Simulation summary

formula & space group & method & result \\
\hline
2H-MoSe2 & P63/mmc & r²SCAN+rVV10 & root-mean-square displacement of Mo along one axis at 298 K 0.072 Å; root-mean-square displacement of Se along one axis at 298 K 0.080 Å \\
Sc$_{2}$YN$_{3}$ & Immm, #71 & r2SCAN meta-GGA & root-mean-square displacement of Y along one axis at 298 K 0.054 Å; root-mean-square displacement of Sc along one axis at 298 K 0.063 Å; root-mean-square displacement of N along one axis at 298 K 0.068 Å \\
Ba3ZnTiWO9 & P63mc & r2SCAN meta-GGA & root-mean-square displacement of Ba along one axis at 298 K 0.087 Å; root-mean-square displacement of Zn along one axis at 298 K 0.081 Å; root-mean-square displacement of Ti along one axis at 298 K 0.070 Å; root-mean-square displacement of W along one axis at 298 K 0.066 Å; root-mean-square displacement of O along one axis at 298 K 0.094 Å \\
Mg$_{7}$Si$_{8}$O$_{24}$ & C2/m, #12 & r2SCAN meta-GGA & root-mean-square displacement of Mg along one axis at 298 K 0.078 Å; root-mean-square displacement of Si along one axis at 298 K 0.065 Å; root-mean-square displacement of O along one axis at 298 K 0.085 Å \\